YPd₂Zn₃ (P6/mmm) / WC / density of states N(E) averaged over approximately EF ± 0.2 eV 0.555 states/eV per atom
In₃BP₄ (Imm2) / PBEsol / cell volume per atom 22 Å³/atom